Simulation summary

gas-phase ion-pair formation e⁻ + Co(tBu-dad)2 → Co(tBu-dad)⁺ + tBu-dad⁻ + e⁻, tBu-dad: 1,4-di-tert-butyl-1,4-diazabutadiene by PBE0-D3(BJ)//ωB97X-D3(BJ) (remark: not checked against measurements) → thermochemical threshold energy at 0 K 8.48 eV
O2 on the fully Ge–Cl terminated Ge(111) surface, non-dissociative adsorption, θ = 0.80 nm⁻² by RPBE-D3//r2SCAN+rVV10 (remark: not checked against measurements) → adsorption energy (negative if bound) -0.07 eV
ZrC (Fm-3m), dissolved Fe, rich limits set by the pure elements or spontaneous vacancies, ignoring other compounds by RPBE on r2SCAN geometries (remark: the same calculation in r2SCAN missed its lab check) → equilibrium activation energy of diffusion by C vacancies, from its most stable site (Zr-rich) 2.07 eV, equilibrium activation energy of diffusion by C vacancies, from its most stable site (C-rich) 4.70 eV
hafnium oxide (Pca21), Ta_Hf-N_O complex, charge +1, spin 1/2, on the O site with 3 Hf at a mean 2.10 Å, about C1 symmetry, nucleus: O with 3 Hf at 2.03 to 2.15 Å, 2.84 Å from the atom with the most spin by DD-PBE0 on HSE06 geometries (remark: the electron may be partly the host's own) → isotropic ¹⁷O hyperfine coupling a -6.87 MHz, axial ¹⁷O hyperfine coupling b (A∥ = a + 2b) -3.27 MHz, quadrupole coupling eQVzz/h of ¹⁷O 1.98 MHz, net spin on the atom (in its Voronoi cell) 0.018 electrons
amorphous In-Ga-O with In:Ga = 1:5, Ga atom (bonded to 4 O; to 5 O without the defect; 3.02 Å from the defect) at an O vacancy (charge +2; the missing O was bonded to 1 In and 2 Ga; nearest metals Ga at 1.7 Å, Ga at 2.3 Å, In at 2.5 Å, Ga at 3.0 Å and Ga at 3.2 Å) by HSE06 on r2SCAN geometries (remark: such values missed their lab check; a learned potential made the glass; the sign means little, as η is near 1) → quadrupole coupling C_Q of ⁷¹Ga 14.8 MHz
MgO (Fm-3m), Os on Mg's site, charge -1, spin 1/2, about D4h symmetry, nucleus: Mg with 6 O at 2.07 to 2.16 Å, 2.94 Å from the atom with the most spin, mean of 8 alike by DD-PBE0 on HSE06 geometries (remark: the isotropic part lacks core polarization) → isotropic ²⁵Mg hyperfine coupling a -0.26 MHz, axial ²⁵Mg hyperfine coupling b (A∥ = a + 2b) -0.17 MHz
an O vacancy near the interface of HfO2 on In-terminated InP(001), 2.1 Å into the amorphous HfO2 from interface 1, the upper cation-terminated (001) face of InP against HfO2, at a site bonded to 3 Hf by r2SCAN meta-GGA (remark: one site in one model; one charge is only metastable; includes a wider rearrangement of the stack; not converged with the cell's size; a lower structure may be missing; the same calculation in HSE06 missed its lab check) → transition level above valence band of InP (+2/+1) 3.44 eV
the aqueous oxidation of the Si-Si bond of SiF2-Si on an edge of a ten-atom cage cut from silicon and capped with H, as on a (100) face (a cluster model of silicon) by H2SO5, 3 further explicit waters, etchant at 1 mol/L, its parts already together, multistep oxidation by r2SCAN-D4/SMD//B3LYP-D4 (remark: this method missed its lab check) → Gibbs energy of the reactant complex relative to the separated reactants (25 °C) 36.5 kJ/mol, Gibbs energy of the first transition state relative to the separated reactants (Si-O forms and H transfer, 25 °C) 69.1 kJ/mol, Gibbs energy of the intermediate relative to the separated reactants (adduct, 25 °C) 58.5 kJ/mol, Gibbs energy of the second transition state relative to the separated reactants (Si-O forms, Si-Si breaks, O-O breaks and H transfer, 25 °C) 54.8 kJ/mol, Gibbs energy of the product complex relative to the separated reactants (25 °C) -482.3 kJ/mol